Simulation summary

We ran HISS+SOC on CuSeTeTi6 (P-6, No. 174) and found that its calculated electronic band gap is 0.00 eV.
When zircon (ZrSiO4) (+2% (110) biaxial strain) is calculated with HSE06, the calculated electronic band gap is 6.38 eV. In the lab, unstrained ZrSiO4 (body-centred tetragonal, I41/amd) shows a band gap of 6.5 eV (approximate experimental value).
When BaBrI2K (Pmmm, No. 47) (P = 1.5 GPa, initial space group P21/m) is calculated with LDA, the calculated electronic band gap is 1.90 eV.
We ran HSE12 on the La-Co-Bi compound La4CoBi2 (P21/m, No. 11) and found that its calculated electronic band gap is 0.00 eV.
We ran r2SCAN+D3(BJ)-ATM on TaNb2WSe8 (tantalum niobium tungsten selenide) (Pmm2, No. 25) and found that its calculated electronic band gap is 0.00 eV.
When Pb8S5SeTe2 (P2/m) (+1.5% uniaxial strain along [001]) is calculated with HSE06, the calculated electronic band gap is 0.56 eV.
We ran HSE12 on SrSn2Te3 (strontium tin telluride) (P-3m1, No. 164) and found that its calculated electronic band gap is 1.19 eV.
We ran QSGW on ordered Sn0.5Si0.5O2 (F-43m, No. 216) and found that its calculated electronic band gap is 8.21 eV.
We ran r²SCAN on the Cr-Pt compound CrPt5 (Pm, No. 6) (-1.2% [010] uniaxial strain) and found that its calculated electronic band gap is 0.00 eV.
We ran r²SCAN on RePd5Si (rhenium palladium silicide) (P4/mmm, No. 123) and found that its calculated electronic band gap is 0.00 eV.
When W3NbAl2N2 (tungsten niobium aluminum nitride) (P3m1, No. 156) is calculated with PBEsol+DMFT, the calculated electronic band gap is 0.00 eV.
When PbGe3 (P-4m2) (on the lattice of SnGe3) is calculated with HSE06, the calculated electronic band gap is 0.00 eV.
We ran WC on LiYbAu2P2 (lithium ytterbium gold phosphide) (P-3m1, No. 164) and found that its calculated electronic band gap is 0.00 eV.
When Ca3Cd2AsP3 (Cm) is calculated with PBEsol, the calculated electronic band gap is 0.00 eV.
We ran PBEsol+SOC on the Co-Pb compound Co5Pb (Cmmm, No. 65) (treated as non-magnetic) and found that its calculated electronic band gap is 0.00 eV.
We ran HSE06+D3 on C4H5NO4S (P-1, No. 2) (+4.5% (001) biaxial strain) and found that its calculated electronic band gap is 5.06 eV.
We ran B1WC on C10H14FeN4O12 (P-1, No. 2) and found that its calculated electronic band gap is 1.77 eV.
We ran GW (G0W0 from HSE06) on 2H delafossite CuO2Y (+2.4% (10-10) biaxial strain) and found that its calculated electronic band gap is 4.20 eV. Experimentally, unstrained CuO2Y (phase not stated) has an optical gap of 3.5 eV.
We ran HSE06 on INaO2Sr2 (R-3m, No. 166) (at the lattice parameters of Sr2AgO2I) and found that its calculated electronic band gap is 2.71 eV.
We ran PBEsol on the Nb-W compound Nb3W5 (Im-3m, No. 229) and found that its calculated electronic band gap is 0.00 eV.
We ran revTPSS on Ga5N2P2Sb (I-4m2, No. 119) and found that its calculated electronic band gap is 0.00 eV.
When C7H16F3NO3S (P-1, No. 2) (0.5 GPa) is calculated with r2SCAN+rVV10, the calculated electronic band gap is 6.76 eV.
When As2BiCa4Mg2Sb (Cm, No. 8) (+1% [001] uniaxial strain) is calculated with PBEsol+D3, the calculated electronic band gap is 0.88 eV.
We ran AM05 on Hf3Ru4Zn (R-3m) and found that its calculated electronic band gap is 0.00 eV.